First-principles data

bcc W(110)/melt-quenched WO2/bcc W(110) junction with a WO2 thickness of about 7 Å, the lowest in energy of 3 small samples, listed from the bottom up, close-packed rows parallel
functional: LDA + Landauer transport
remark: the same calculation in r2SCAN missed its lab check on sharp joins of pure metals; a learned potential made the glass; the film has reacted with the leads; its magnetic state is unsure
spin-up specific resistance: 13.8 fΩ m²
RA_↓: 13.8 fΩ m²